r2SCAN gives Sn on the C site (Sn_C) in 3C-SiC (F-43m, cubic) (remark: the spin is unsure) a unpaired electrons (charge +1) of 1, a unpaired electrons (charge 0) of 0.0 and a local moment on the Sn atom (charge +1, in its PAW sphere) of 0.24 μB. r2SCAN predicts that W on the Al site (W_Al) in wurtzite AlN (P6_3mc, hexagonal) (remark: the spin is unsure) has a unpaired electrons (charge +3) of 0.0, a unpaired electrons (charge +2) of 1, a unpaired electrons (charge +1) of 2, a unpaired electrons (charge -1) of 0.0, a unpaired electrons (charge -2) of 5 and a local moment on the W atom (charge +2, in its PAW sphere) of 0.77 μB. r2SCAN predicts that Au on Ti's site in rutile TiO2 (P42/mnm) (remark: the spin is unsure) has a unpaired electrons (charge +1) of 0.0, a unpaired electrons (charge -1) of 0.0, a unpaired electrons (charge -2) of 1, a unpaired electrons (charge -3) of 0.0 and a local moment on the Au atom (charge -2, in its PAW sphere) of 0.47 μB. r2SCAN+rVV10 gives Al on the Ge site (Al_Ge) in cristobalite-like GeSe2 (I-42d, tetragonal) a unpaired electrons (charge 0) of 1 and a unpaired electrons (charge -1) of 0.0. r2SCAN predicts that C in an interstitial position (C_i) in ferroelectric TaLiO3 (R3c, rhombohedral) (remark: the spin is unsure; a lower state may be missing) has a unpaired electrons (charge +4) of 0.0, a unpaired electrons (charge +2) of 0.0, a unpaired electrons (charge 0) of 0.0, a unpaired electrons (charge -1) of 1, a unpaired electrons (charge -2) of 0.0 and a local moment on the C atom (charge -1, in its PAW sphere) of 0.25 μB. r2SCAN gives interstitial Al in MgO (Fm-3m) (remark: the spin is unsure; a lower state may be missing) a unpaired electrons (charge +3) of 0.0, a unpaired electrons (charge +2) of 1, a unpaired electrons (charge +1) of 0.0 and a local moment on the Al atom (charge +2, in its PAW sphere) of 0.20 μB. r2SCAN gives Hf on Li's site in ferroelectric LiNbO3 (R3c) (remark: the spin is unsure) a unpaired electrons (charge +3) of 0.0 and a unpaired electrons (charge +2) of 1. r2SCAN predicts that Ni on the Cu site (Ni_Cu) in cuprite Cu2O has a unpaired electrons (charge 0) of 1, a unpaired electrons (charge -1) of 0.0 and a local moment on the Ni atom (charge 0, in its PAW sphere) of 0.64 μB.